rev-vdW-DF2//r2SCAN+rVV10 predicts that the reaction Sn(SCH3)* + 3 F* → Sn vacancy + SnF3(SCH3)(g) at a top Sn atom (originally bonded to 6 F) on (001)-oriented SnF4 surface (1.65 nm² surface cell) (remark: not checked against measurements) has an E_des(etch product) of 3.42 eV.

RPBE//r2SCAN+rVV10 predicts that the reaction Al(HCOO)* + 2 F* → Al vacancy + AlF2(HCOO)(g) at a top Al atom (originally bonded to 6 F) on α-AlF3(01-12) at its sixfold site (1.92 nm² cell) (remark: not checked against measurements) has an E_des(etch product) of 3.63 eV.

rev-vdW-DF2//r2SCAN+rVV10 predicts that the reaction ZrH3* + F* → Zr vacancy + ZrH3F(g) at a top Zr atom (originally bonded to 6 F; already out on the surface, 6.4 Å from its lattice site) on m-ZrO2(-111) fluorinated to 18.0 F per nm² (for a reconstructed variant of the surface, lateral cell area 1.33 nm²) (remark: not checked against measurements; includes a rearrangement of the surface; the surface has many rebuilt forms, and lower ones may exist; the surface is metastable, as it has a lower form) has an E_des(etch product) of 3.36 eV.